First-principles data

crystal & space group & case & functional & calculated energy band gap [eV] \\
\hline
Mg3La3NiPd2 & P-62m & - & HISS+SOC & 0.0 \\
ordered Sn0.125Ge0.875Se0.125Te0.875 & Cm & - & HSE06 & 0.5 \\
C4H7I2NS2 & Cc & - & GGA-PBEsol & 2.2 \\
W2CoAl3 & R-3m & - & r²SCAN & 0.0 \\
In4Al3PAs6 & R3m & - & HSE06 & 1.2 \\
AuSbSn & R-3m & - & HSE06 & 0.0 \\
ordered MgHfSb0.5As0.5 & Cmcm & +1% biaxial strain in (001), no Poisson relaxation & HSE06 & 0.0 \\
ordered CrTeBr0.5I0.5 & Pmm2 & AFM, alternating (110) planes & r2SCAN+rVV10 & 0.3 \\